First-principles data

Calculations on Sc4AgGa2Al (No. 166) with DFT-r2SCAN yield a DOS(EF) of 0.70 per eV per atom.
Calculations on AgPSe4 (C2/c) with DFT-HSE06 yield a calculated smallest direct band-gap energy Eg,dir of 1.15 eV and a calculated SOC-corrected band gap of 1.15 eV.
Calculations on Y2Fe3Ir2B4 (Fmmm) with DFT-r2SCAN yield a calculated SOC-corrected band gap of 0.00 eV.
With DFT-r2SCAN, we obtain for La2MgCoSn (No. 123) a DOS(EF) of 0.41 per eV per atom.
Calculations on CsIrO4 (C2/c) with DFT-r2SCAN yield an E_hull of 19 meV per atom, a cohesive energy (E_coh) of 4.20 eV/atom, a theoretical density of 5.39 g/cm3 and a ΔEf with SOC of -1.015 eV/atom.
Calculations on ScMgZr2 (No. 99) with DFT-r2SCAN yield a ħω_p (intraband, unscreened) of 2.85 eV, an unscreened plasma energy (minimum over polarisation directions) of 1.92 eV, a lowest-energy plasmon of 14.50 eV, a plasmonic FOM (−Re ε/Im ε) at 633 nm of 0.31, a solar absorptivity of the opaque material of 38 % and a daylight transmission at 10 nm thickness of 26 %.
With DFT-r2SCAN, we obtain for YbCuBi (No. 186) an interband contribution to ε2 at 3 eV of 18 and an interband contribution to ε2 at 5 eV of 10.
With r2SCAN+rVV10, we obtain for C14H13BrHgI2N4 (No. 2) an EFG Vzz (Br) of 75.0 ×10²¹ V/m², an electric field gradient asymmetry η at the bromine nucleus of 0.08, a size of the Br NMR quadrupolar coupling CQ of 560 MHz and a highest Br NQR frequency of 280 MHz.
Calculations on TiMnIrZn (No. 216) with DFT-r2SCAN yield a titanium 3d density of states at the Fermi energy per eV per titanium atom of 0.91, a manganese 3d density of states at the Fermi energy per eV per manganese atom of 0.74, an iridium 5d density of states at the Fermi energy per eV per iridium atom of 0.25 and a zinc 3d density of states at the Fermi energy per eV per zinc atom of 0.012.
With DFT-r2SCAN, we obtain for Mg3Pd3Ga2 (Cmcm) an average Bader volume of Mg of 6.3 Å^3, an average Bader volume of Pd of 26.9 Å^3 and an average Bader volume of Ga of 18.3 Å^3.
Calculations on Cu2NiCr3Se8 (No. 166) with DFT-HSE06 yield a calculated band gap of 0.00 eV.
With DFT-r2SCAN, we obtain for Ta4GeB2As (P-6m2) an average interband ε₂ between 800 and 2500 nm of 28.
With DFT-r2SCAN, we obtain for VRuRh (No. 194) a DOS(EF) of 0.57 per eV per atom.
With DFT-r2SCAN, we obtain for Ca3NiGa3Si2 (P-62m) (remark: metallic, and in good metals electrons carry most of the heat) a ratio of bulk to shear moduli (K/G) of 1.39, a longitudinal sound velocity vL of 5.65 km s⁻¹, a transverse acoustic velocity of 3.42 km s⁻¹, an average sound speed v_avg of 3.78 km s⁻¹, a characteristic Debye temperature Θ of 421 K and a minimum lattice thermal conductivity κ_min of 0.97 W/m·K.
With DFT-r2SCAN, we obtain for scheelite-type KTcO4 (I41/a) an energy spacing of the two uppermost valence bands of 0.00 eV.
Calculations on CsNpPuCl6 (P-31c) with r2SCAN+U yield a μ_Np of 3.77 μ_B and a μ_Pu of 5.42 μ_B.